{"compound": "InNiSb", "space_group": "F-43m", "system": "V_Sb×, 24-atom supercell", "method": "optB88-vdW", "average DOS within approximately ±0.4 eV of the Fermi level [states/eV per atom]": 0.428}
{"compound": "TiZr2TaSe8", "space_group": "C2/m", "method": "HSE06+D3(BJ)", "average DOS within approximately ±0.4 eV of the Fermi level [states/eV per atom]": 0.277}
{"compound": "TaNbMoMn", "space_group": "P4mm", "system": "Fe_Mn, sublattice concentration 1/8", "method": "r²SCAN+rVV10", "average DOS within approximately ±0.4 eV of the Fermi level [states/eV per atom]": 0.616}
{"compound": "Ta2W2Se7Te", "space_group": "Pm", "system": "neutral W vacancy (next to 4 Se and 2 Te), 24-atom cell", "method": "rVV10", "average DOS within approximately ±0.4 eV of the Fermi level [states/eV per atom]": 0.430}
{"compound": "SrRh2O6", "space_group": "P-31m", "system": "V_O×, 27-atom supercell", "method": "AM05", "average DOS within approximately ±0.4 eV of the Fermi level [states/eV per atom]": 0.784, "spin polarization near the Fermi level [%]": -2.33, "net spin magnetisation per cell [μB]": 2.667, "maximum atom-resolved spin moment [μB]": 0.368}
{"compound": "Ti2TaRu6Al3", "space_group": "P-3m1", "system": "V_Ti×, 36-atom supercell", "method": "vdW-DF-cx", "average DOS within approximately ±0.4 eV of the Fermi level [states/eV per atom]": 0.700}
{"compound": "PdAu3Cu4Sn4", "space_group": "I4mm", "method": "OFR2", "remark": "doubtful", "average DOS within approximately ±0.4 eV of the Fermi level [states/eV per atom]": 0.338}
{"compound": "BaPdN", "space_group": "P4_2/mmc", "system": "Cl_N, sublattice concentration 1/8", "method": "r²SCAN-L", "average DOS within approximately ±0.4 eV of the Fermi level [states/eV per atom]": 0.471}
{"compound": "Ta7Mo", "space_group": "Cmmm", "system": "Hf_Ta (next to 8 Ta), with 14.3% hafnium", "method": "rev-vdW-DF2", "average DOS within approximately ±0.4 eV of the Fermi level [states/eV per atom]": 1.221}
{"compound": "Ca2Pd6As3", "space_group": "P31m", "system": "Cd_Ca, sublattice concentration 1/6", "method": "PBEsol", "average DOS within approximately ±0.4 eV of the Fermi level [states/eV per atom]": 0.367}
{"compound": "ZrTe3", "space_group": "P2_1/m", "system": "Hf_Zr, sublattice concentration 1/8", "method": "HSE06+D3(BJ)", "remark": "doubtful", "average DOS within approximately ±0.4 eV of the Fermi level [states/eV per atom]": 0.226}
{"compound": "V3Al2C", "space_group": "P4_132", "system": "Pb_Al, sublattice concentration 1/8", "method": "LDA", "average DOS within approximately ±0.4 eV of the Fermi level [states/eV per atom]": 0.606}
{"compound": "Hf2Pd9Sn", "space_group": "P4/mmm", "method": "HSE06", "average DOS within approximately ±0.4 eV of the Fermi level [states/eV per atom]": 0.129}
{"compound": "rock salt NbC", "system": "Se_C, sublattice concentration 1/16", "method": "OFR2", "average DOS within approximately ±0.4 eV of the Fermi level [states/eV per atom]": 0.338}
{"compound": "W2Rh3Co3", "space_group": "P-6m2", "system": "V_W× (site 2 of 2), 24-atom supercell", "method": "HSE06", "average DOS within approximately ±0.4 eV of the Fermi level [states/eV per atom]": 0.372, "spin polarization near the Fermi level [%]": 0.43, "net spin magnetisation per cell [μB]": 14.24, "maximum atom-resolved spin moment [μB]": 2.061}
{"compound": "TaTi2C2Si", "space_group": "P-3m1", "system": "neutral Ti-on-Si antisite, 48-atom cell", "method": "HSE06", "average DOS within approximately ±0.4 eV of the Fermi level [states/eV per atom]": 0.249}
{"compound": "La2AsSe", "space_group": "R-3m", "system": "O_i×, 28-atom supercell", "method": "mTASK", "average DOS within approximately ±0.4 eV of the Fermi level [states/eV per atom]": 0.300}
{"compound": "CoNi3B2", "space_group": "Fmm2", "system": "Fe_Co, with 25% iron", "method": "r2SCAN", "average DOS within approximately ±0.4 eV of the Fermi level [states/eV per atom]": 0.682, "spin polarization near the Fermi level [%]": -31.05, "maximum atom-resolved spin moment [μB]": 2.667}
{"compound": "Ti4ZnGeC2", "space_group": "P-6m2", "system": "F_C, sublattice concentration 1/8", "method": "optB88-vdW", "average DOS within approximately ±0.4 eV of the Fermi level [states/eV per atom]": 0.529}
{"compound": "HfAg5", "space_group": "P4/mmm", "method": "HISS", "average DOS within approximately ±0.4 eV of the Fermi level [states/eV per atom]": 0.420}
{"compound": "CaZrN2", "space_group": "Imma", "method": "HSE03+SOC", "average DOS within approximately ±0.4 eV of the Fermi level [states/eV per atom]": 0.044}
{"compound": "W", "space_group": "Im-3m", "method": "v2-sregTM", "average DOS within approximately ±0.4 eV of the Fermi level [states/eV per atom]": 0.448}
{"compound": "NaBa3Nb2O9", "space_group": "P-3m1", "method": "AM05", "average DOS within approximately ±0.4 eV of the Fermi level [states/eV per atom]": 0.685}
{"compound": "Ta3NbC2N2", "space_group": "P3m1", "method": "rSCAN", "average DOS within approximately ±0.4 eV of the Fermi level [states/eV per atom]": 0.541}
{"compound": "Mg2LaPd", "space_group": "Cmcm", "method": "HSE06", "average DOS within approximately ±0.4 eV of the Fermi level [states/eV per atom]": 0.467}
{"compound": "T′-La2CuO4", "space_group": "I4/mmm", "system": "Si_O (6-fold site), sublattice concentration 1/20", "method": "SG4", "remark": "doubtful: the cell's symmetry or starting geometry may have kept it from a lower structure", "average DOS within approximately ±0.4 eV of the Fermi level [states/eV per atom]": 0.161}
{"compound": "La8P3NS3", "space_group": "R-3m", "system": "As substituting for P, 1 in 6", "method": "HSE12", "average DOS within approximately ±0.4 eV of the Fermi level [states/eV per atom]": 0.498}
{"compound": "β-Cr2N", "space_group": "P-31m", "system": "Ti_Cr, sublattice concentration 1/18", "method": "HSE06", "average DOS within approximately ±0.4 eV of the Fermi level [states/eV per atom]": 0.638}
{"compound": "Mg4AuZn3", "space_group": "R-3m", "system": "Pt_Au, sublattice concentration 1/4", "method": "r2SCAN", "average DOS within approximately ±0.4 eV of the Fermi level [states/eV per atom]": 0.288}
{"compound": "CaPt4P2", "space_group": "P4_2/mnm", "system": "V_P×, 28-atom supercell", "method": "LDA", "average DOS within approximately ±0.4 eV of the Fermi level [states/eV per atom]": 0.451}
{"compound": "Y4PtGa12", "space_group": "Im-3m", "system": "Ge_Ga (9-fold site), sublattice concentration 1/24", "method": "BEEF-vdW", "remark": "doubtful", "average DOS within approximately ±0.4 eV of the Fermi level [states/eV per atom]": 0.302}
{"compound": "FeRh2In", "space_group": "Fm-3m", "system": "Ag_Rh, sublattice concentration 1/16", "method": "r2SCAN", "average DOS within approximately ±0.4 eV of the Fermi level [states/eV per atom]": 0.728, "spin polarization near the Fermi level [%]": -52.41, "net spin magnetisation per cell [μB]": 36.5, "maximum atom-resolved spin moment [μB]": 3.510}